Calculated properties

| crystal | space group | system | functional | remark | result |
|---|---|---|---|---|---|
| zinc blende GeSi | - | substitutional oxygen impurity at the germanium site, ordered structural model, charge-neutral, oxygen displaced from the lattice site on relaxation, like an interstitial with an adjacent vacancy | PBEsol | from a small supercell, whose images affect the defect strongly | distance from O to Si (the 2 nearest Si among the neighbors of O and of its starting site) 1.70 Å; distance from O to Si (the 3rd to 4th nearest Si among the neighbors of O and of its starting site) 3.03 Å |
| Cs | Im-3m, No. 229 | at the r2SCAN equilibrium geometry | HSE06 + Boltzmann transport with a constant mean free path | not checked against measurements | transverse orbital magnetoresistance Δρ/ρ (averaged over three axes, with field times mean free path at 100 T nm) 0.011 %; transverse orbital magnetoresistance Δρ/ρ (averaged over three axes, with field times mean free path at 1000 T nm) 0.38 %; longitudinal orbital magnetoresistance Δρ/ρ (averaged over three axes, with field times mean free path at 100 T nm) 0.008 %; longitudinal orbital magnetoresistance Δρ/ρ (averaged over three axes, with field times mean free path at 1000 T nm) 0.29 % |
| Ru(0001) (clean surface) | - | reaction [C2H3O2]* + AlMe2(OiPr) → Me* + [C2H3O2]AlMe(OiPr)* (AlMe2(OiPr) = isopropoxodimethylaluminium) at a full inhibitor layer of acetic acid (bound by AcOH → C2H3O2* + ½ H2; 7.6 per nm²), surface cell area 1.57 nm² | rev-vdW-DF2//r2SCAN+rVV10 | not checked against measurements | transition-state energy (relative to the separated reactants) 1.01 eV; activation barrier (from the adsorbed state) 1.84 eV; reaction energy (from the separated reactants to the adsorbed products) -0.48 eV |
| gaseous Mo(CO)(CNMe)⁺ | - | cation of: carbonyl(methyl isocyanide)molybdenum | ωB97M-V//ωB97X-D3(BJ) | - | ground-state spin multiplicity 6 |
| Cu(111) (clean surface) | - | reaction RuO4 → RuO3* + O* at a full inhibitor layer of HCOOH (bound by HCOOH → CHO2* + ½ H2; 6.7 per nm²), surface cell area 1.48 nm² | optB88-vdW//r2SCAN+rVV10 | not checked against measurements; a surface atom is drawn up, over an unknown barrier; an unconfirmed saddle; the inhibitors move aside, over an unknown barrier | transition-state energy (relative to the separated reactants) -0.07 eV; activation barrier (from the adsorbed state) 1.02 eV; shift of the transition-state energy by the inhibitor (inhibited less uninhibited surface, each at its best site) 1.82 eV |
| the Σ3 (441)/(225)[1-10] asymmetric tilt grain boundary in bcc W | - | - | RPBE | the same calculation in r2SCAN missed its lab check | grain boundary energy 2.087 J/m² |
| initially bare AlN(10-10), after replacing 1.1 N per nm² by 3 Cl each | - | reaction N(surface) + 3/2 Cl2(g) → 3 Cl(surface) + 1/2 N2(g), 0.93 nm² cell | rev-vdW-DF2//r2SCAN+rVV10 | not checked against measurements | mean reaction energy (from zero up to this coverage) -6.73 eV |
| Al(N(CH3)2)F2(ad) → AlF2(ad) + N(CH3)2(ad) on γ-TiAl(110) (Al termination) | - | - | harmonic transition-state theory on optB88-vdW//rev-vdW-DF2 | the same calculation in rev-vdW-DF2 missed its lab check on barriers | log10 of the forward rate constant in s⁻¹ (200 °C) 3.1; log10 of the forward rate constant in s⁻¹ (300 °C) 4.9; log10 of the forward rate constant in s⁻¹ (400 °C) 6.2; log10 of the backward rate constant in s⁻¹ (300 °C, per site at unit coverages) 8.9; log10 of the reaction probability per collision from the gas (300 °C) 0.0 |